DFT results

* oxidation by aqueous H₂SO₅ of the Si–Si bond in silicon modeled as a Si(SiH₃)(OH)₂–SiH₃ cluster, microsolvated by 3 additional waters, 1 M etchant with its components preassociated, oxidation in a single step: LC-ωPBE-D3(BJ)/SMD//B3LYP-D4 (remark: this method missed its lab check; the change with temperature is unreliable; B3LYP-D4 and ωB97M-V disagree, so the saddle may be misplaced) log10 of the Eyring rate per bond in s⁻¹ (80 °C, 1 mol/L of preassociated etchant) -10.3, log10 of the Eyring rate per bond in s⁻¹ (130 °C, 1 mol/L of preassociated etchant) -8.6
* a-In–Ga–Zn–O with cation ratio In:Ga:Zn = 2:1:1, Ga atom (neighbours O at 1.78, 1.84 and 1.89 Å; H at 1.71 Å; nearest metal Zn at 2.98 Å; 1.71 Å from the defect) at an O vacancy holding one H (charge -1; as H on metal; the missing O was bonded to 1 In and 2 Ga; nearest metals Ga at 1.9 Å, In at 2.0 Å, Ga at 2.7 Å, Zn at 3.1 Å and Zn at 3.3 Å): HSE06 ΔSCF on r2SCAN geometries (remark: not checked against measurements; a learned potential made the glass; it may ionize in a larger cell; metals trap two of the electrons, and in HSE06 such forms are almost never as stable as charge +1; without the cell's charged background, about 0.2 eV higher per unit of positive charge) core-level Ga 2p binding-energy shift (relative to its element's mean in the defect-free film) 0.24 eV
* TiN(111)/Hf₀.₅Zr₀.₅O₂ (orthorhombic)/TiN(111) + 5.6 O/nm², C on O's site (1.4 Å outside the electrode's outer plane that the polarization points away from; nearest its centre are C at 0.0 Å, Ti at 2.1 Å and Ti at 2.1 Å) in a stack: PBEsol on r2SCAN geometries (remark: atoms' shifts narrowly missed their lab check; one small model of the interface; the oxide has a head-to-head domain wall) initial-state O 1s binding-energy shift caused by the defect (mean over 3 atoms 3.0 Å from the defect's centre) -0.10 eV, initial-state N 1s binding-energy shift caused by the defect (mean over 2 atoms 3.0 Å from the defect's centre) -0.04 eV, initial-state N 1s binding-energy shift caused by the defect (one atom 3.1 Å from the defect's centre) -0.01 eV, initial-state O 1s binding-energy shift caused by the defect (mean over 4 atoms 3.1 Å from the defect's centre) -0.08 eV
* a-In–Ga–Zn–O with cation ratio In:Ga:Zn = 1:1:2, O atom (bonded to 1 In, 1 Ga and 1 Zn; 3.91 Å from the defect) at an O vacancy (charge 0; the missing O was bonded to 1 In, 1 Ga and 1 Zn; nearest metals Ga at 1.4 Å, In at 1.8 Å, Zn at 2.4 Å, Zn at 3.2 Å and Zn at 3.3 Å): HSE06 on r2SCAN geometries (remark: such values missed their lab check; a learned potential made the glass) quadrupole coupling C_Q of ¹⁷O 5.55 MHz
* the aqueous cleavage of the Si-O bond of Si(CH3)-O at a corner of the cage Si4O6, whose other corners bear H (a cluster model of a low-k organosilicate) by HF with H3O⁺, 3 further explicit waters, etchant at 1 mol/L, its parts already together, associative path: PBE0-D3(BJ)/SMD//B3LYP-D4 (remark: this method missed its lab check; the change with temperature is unreliable) log10 of the Eyring rate per bond in s⁻¹ (80 °C, 1 mol/L of preassociated etchant) 0.0
* clean (110)-oriented GaAs surface, reaction SiH4(g) → SiH3* + H* (dissociative adsorption; SiH3 goes to the As atom and H to the Ga atom) at two top atoms that surface each other across a trough (bare Ga and bare As), surface cell area 1.35 nm²: RPBE//r2SCAN+rVV10 (remark: not checked against measurements) adsorption energy before reaction (negative if bound) 0.15 eV, reaction energy (from the separated reactants to the product) 0.37 eV
* a regular Ga-O bond near the interface of amorphous HfO2 on amorphous InGa3Zn2O8, 2.2 Å into the amorphous InGa3Zn2O8 from interface 1, total charge 0, reaction: Ga-O + HF → Ga-F + H-O: RPBE (remark: one path at one site in one model; the bonds that change differ from those named; an end point may not be fully relaxed; more than one step, with one saddle converged; the path dips below its end; the products have a lower arrangement; not checked against measurements) reverse barrier 0.66 eV
* wurtzite Al₀.₇₅Sc₀.₂₅N with 6.25% Be on the cation sublattice compensated by V_N on 2.08% of N sites, zero stress, one Al₃₃Sc₁₂Be₃N₄₇ special quasirandom structure (SQS), single-domain: r2SCAN+rVV10 (remark: not checked against measurements) piezoelectric constant e33 2.10 C/m², piezoelectric constant e31 -0.58 C/m², piezoelectric constant e15 -0.23 C/m², piezoelectric constant e31,f of a clamped film -1.61 C/m²
* H interstitial in 1:3:2 (In:Ga:Zn) amorphous In-Ga-Zn oxide, structure 4, 168 atoms per cell: HSE06 (relaxed in HSE06) (remark: a learned potential made the glass; the activation energy is too high, to judge by measurements) long-range migration barrier from the deepest site (charge +1) 1.32 eV
* amorphous SiO2 with 4.1 OH per nm², F atom (bonded to Ta; F-Ta 1.84 Å) of intact adsorbed TaF5, coverage 0.69 per nm²: HSE06 ΔSCF on r2SCAN+rVV10 geometries (remark: not checked against measurements; one small patch, and a learned potential made the glass; the surface is metastable, as it has a lower form) core-level F 1s binding-energy shift (relative to F bonded to Ta in gaseous TaF5, 1.84 Å from its heavy neighbour) -1.39 eV
* HfO₂ (polar orthorhombic Pca2₁) doped with In on 6.25% of the cation sublattice and charge-balanced by vacancies on 1.56% of O sites, fully relaxed (zero stress), one Hf₃₀In₂O₆₃ SQS realization, single ferroelectric domain, Voigt axes 1 ∥ long lattice vector and 3 ∥ P counted from fluorite: LDA (remark: not checked against measurements) piezoelectric constant e33 -1.26 C/m², piezoelectric constant e31 -1.12 C/m², piezoelectric constant e32 -1.16 C/m², piezoelectric constant e15 -0.07 C/m², piezoelectric constant e24 0.67 C/m²
* gas-phase dissociative ionization e⁻ + HCOOMe → CH3OCO⁺ + H + 2 e⁻, parent molecule: methyl formate: CCSD(T)//ωB97X-D3(BJ) thermochemical threshold energy at 0 K 11.59 eV
* O-deficient site (V_O) with 2 H added, close to the a-HfO₂/a-In₂O₃ interface, 1.3 angstroms inside the In₂O₃ (amorphous) from interface 1: r²SCAN (remark: one site in one model; a nearby site is lower; a lower state of another sort isn't counted; a lower structure may be missing; the passivant doesn't stay bonded at the defect; not checked against measurements) binding energy (positive if bound) relative to 2 separate atoms of interstitial H 4.9 Å into the amorphous In2O3 (Fermi level at the VBM of amorphous In2O3) -2.05 eV, binding energy (positive if bound) relative to 2 separate atoms of interstitial H 4.9 Å into the amorphous In2O3 (Fermi level at mid-gap of amorphous In2O3) -2.05 eV, binding energy (positive if bound) relative to 2 separate atoms of interstitial H 4.9 Å into the amorphous In2O3 (Fermi level at the CBM of amorphous In2O3) -2.05 eV
* the gas-phase dissociative electron attachment e⁻ + Se(SH) → Se + SH⁻: CCSD(T)//ωB97X-D3(BJ) (remark: not checked against measurements) thermochemical threshold energy at 0 K 0.35 eV
* a-In–Ga–Zn–O with cation ratio In:Ga:Zn = 1:4:1, In atom (bonded to 5 O at 2.06 to 2.25 Å), defect-free, melt-quenched sample 2: LAK on r2SCAN geometries (remark: such values missed their lab check, which had only other elements; a learned potential made the glass) quadrupole coupling C_Q of ¹¹⁵In -222 MHz
* polar orthorhombic (Pca21) HfO2 with Ca on 3.12% of the cation sites and Nb on 6.25% of the cation sites, stress-free, one quasi-random Hf29Nb2CaO64 cell, single domain, axis 1 the long one and 3 along the polarization as counted from fluorite: r2SCAN+rVV10 (remark: not checked against measurements) piezoelectric constant d33 -2.0 pm/V, piezoelectric constant d31 -3.0 pm/V, piezoelectric constant d32 -1.9 pm/V, piezoelectric constant d15 -2.4 pm/V, piezoelectric constant d24 7.3 pm/V, piezoelectric constant d33,f of a clamped film (along c) -3.50 pm/V
* a-Al₂O₃ with a surface OH coverage of 7.2 per nm², reaction O-[C4H12NSi]* + MoO2Br2 → O-MoOBr2(O[C4H12NSi])* at a full inhibitor layer of bis(dimethylamino)dimethylsilane (bound by SiMe2(NMe2)2 + H* → SiC4H12N* + C2H7N; 1.8 per nm²), less one molecule per cell,, 1.11 nm² surface unit cell: rev-vdW-DF2//r2SCAN+rVV10 (remark: not checked against measurements; an unconfirmed saddle; one patch of a glass that a learned potential made; other bonds change too; the slab has a lower form) transition-state energy (relative to the separated reactants) 0.11 eV, activation barrier (from the adsorbed state) 1.34 eV
* gas-phase reaction BH2Br → BHBr + H: a collision-limit estimate on ωB97M-V//PBE0-D3(BJ) with Lindemann falloff (remark: not checked against measurements) log10 of an upper bound on the rate constant in s⁻¹ (300 °C, in 100 Pa of N2) -28.1
* gaseous GeH2Me, name: dihydrido(methyl)germanium: PBE0-D3(BJ)//ωB97X-D3(BJ) (remark: not checked against measurements) vertical ionization energy 8.16 eV, adiabatic ionization energy 7.31 eV, vertical electron affinity 0.68 eV, adiabatic electron affinity 1.33 eV, anion vertical detachment energy 1.84 eV
* monoclinic gallium(III) oxide, Cuᵢ defect, using elemental reference phases for the atomic chemical potentials: HSE (remark: a lower state may be missing; not checked against measurements) formation energy with Fermi level in mid gap 1.65 eV, most stable charge with Fermi level in mid gap 1 e, formation energy with Fermi level at valence band top (charge +3) -2.05 eV, formation energy with Fermi level at valence band top (charge +2) -1.86 eV, formation energy with Fermi level at valence band top (charge +1) -0.46 eV
* the gas-phase dissociation GeHCl2 → GeCl2 + H: B2GP-PLYP-D3(BJ)//ωB97X-D3(BJ) (remark: not checked against measurements) bond dissociation energy at 0 K 1.23 eV
* face-centered cubic rhodium metal, at the r2SCAN equilibrium geometry: HSE06 + Boltzmann transport with a constant relaxation time (remark: the same calculation in r2SCAN missed its lab check on Hall coefficients for a constant mean free path) ordinary weak-field Hall coefficient at 295 K (negative if electron-like) -0.126 ×10⁻¹⁰ m³/C
* Nb(110) with a terrace F coverage of 3.3 nm⁻², etch step *NbO + *F → NbOF(g) (the Nb is an adatom, and takes F from the terrace), surface unit cell of 1.23 nm²: r2SCAN+rVV10 zero-point correction to the activation barrier -0.02 eV
* H-covered 2×2 GaN(0001) with adsorbed N adatoms, reaction B(C2H5)3(g) + H* → B(C2H5)2* + C2H6(g) (exchange with a surface group; the molecule's C atom bonds to the surface group's H atom, and the rest of the molecule stays on the surface) at a surface N adatom, surface cell area 1.05 nm²: r2SCAN+rVV10 (remark: not checked against measurements; a higher saddle may lie on the way) activation barrier (from an intermediate) 1.60 eV, transition-state energy (relative to the separated reactants) -0.70 eV, reverse barrier (from an intermediate) 1.78 eV
* pentatitanium trisilicide in P6₃/mcm, hexagonal, Siᵢ defect, lowest-energy non-dumbbell interstitial found, in an open site: r2SCAN + dilute-defect thermodynamics with r2SCAN vibrations (remark: not checked against measurements; uses lower magnetic states in which it wasn't relaxed) log10 of the equilibrium concentration per lattice site at 400 °C (stoichiometric crystal) -11.7, log10 of the equilibrium concentration per lattice site at 400 °C (0.2 at.% excess Si) -2.5, log10 of the equilibrium concentration per lattice site at 400 °C (0.2 at.% excess Ti) -17.5
* hafnium orthosilicate in I4₁/amd, tetragonal, (N_O + Hᵢ) complex, charge +2, C1 symmetry, local vibrational mode: the 3rd highest of 4, an asymmetric O-N-Si stretch, in a phonon gap: r²SCAN (remark: its lab check passed, but had no case like this) isotope shift of the harmonic wavenumber (¹⁵N in place of ¹⁴N at the defect's N) -15.1 cm-1, isotope shift of the harmonic wavenumber (¹⁸O in place of ¹⁶O at an O 1.51 Å from the defect's N) -9.6 cm-1
* SiHOC(CH₃)(CHC(CH₃)(O))* on Ru(101̄5): rev-vdW-DF2 (remark: a bond is so stretched that an adsorbate may be little more than its pieces; some starts fell apart, so it may be short-lived) O-Si bond length within the adsorbate 1.75 Å
* reaction Ti(C6H6)2* → Ti(C6H6)* + C6H6* on Si-terminated C54-TiSi2(111) precovered with 17.6 Si per nm², 1.82 nm² surface supercell: optB88-vdW//rev-vdW-DF2 (remark: the same calculation in rev-vdW-DF2 missed its lab check on clean surfaces' barriers; the surface itself rearranges; the layer rearranges into a lower form than its reference; an adsorbed state may be short-lived; the layer is metastable; DFT didn't follow the whole path) reverse activation barrier from the separately adsorbed products 2.32 eV
* free pair of neutral iron and indium atoms, lowest electronic state found, head-on collision, vs. center-of-mass energy: scalar-relativistic Hartree-Fock (remark: not checked against measurements) distance of closest approach (at 1 eV) 2.335 Å, distance of closest approach (at 3 eV) 2.053 Å, distance of closest approach (at 10 eV) 1.714 Å, distance of closest approach (at 30 eV) 1.419 Å, distance of closest approach (at 100 eV) 1.112 Å, distance of closest approach (at 300 eV) 0.847 Å
* hydroxylated (1̄11) surface of monoclinic HfO₂ with 2.3 terminal and 2.3 bridging OH groups per nm², C atom (bonded to 2 H, C and I) of intact adsorbed EtI, at a coverage of 0.76/nm²: HSE06 ΔSCF on r2SCAN+rVV10 geometries (remark: its lab check passed, but had no case like this) core-level C 1s binding energy (from the vacuum level of the adsorbate-free surface, calibrated to one measured line) 290.89 eV
* free pair of neutral zinc and rhodium atoms, lowest-energy state found, μ > 0 for Rh(δ+) polarity: scalar-relativistic r2SCAN dipole moment (0.3 Å apart) -1.21 D, dipole moment (0.35 Å apart) -0.37 D, dipole moment (0.4 Å apart) 0.45 D, dipole moment (0.45 Å apart) 0.61 D, dipole moment (0.5 Å apart) 1.64 D, dipole moment (0.6 Å apart) 1.28 D
* Si(100)-(2×1) with two Cl atoms per dimer, one at each end, surface Cl atom (bonded to Al of the adsorbate; 2.6 Å above the adsorbate-free surface's top heavy atom) beside reacted AlMe3 (split into C2H6AlCl (with Cl from the slab, with no bond to the surface) and CH3 (on Si)), at a coverage of 0.85/nm²: PBEsol ΔSCF on r2SCAN+rVV10 geometries (remark: its lab check passed, but had no case like this; other products may be lower) core-level Cl 2p3/2 binding energy (from the vacuum level of the adsorbate-free surface, calibrated to one measured line) 204.20 eV